First-principles data

Calculations on the etch step (*Ge)2(*GeH)GeH + HF(g) → (*Ge)2GeHF + *GeH2 (HF breaking the Ge-Ge dimer bond) on Ge(100)-(2×1):H with one H per dimer atom (simulation box with 1.28 nm² in-plane area) with r²SCAN+rVV10 yield a Ge-F distance at the transition state (a bond that the reaction forms) of 2.31 Å, a Ge-H distance at the transition state (a bond that the reaction forms) of 2.10 Å, a fluorine–hydrogen separation in the transition state for the bond that breaks of 0.99 Å, a scissile Ge–Ge bond length in the transition-state geometry of 3.32 Å and a lower bound on the magnitude of the TS imaginary frequency of 203 cm^-1.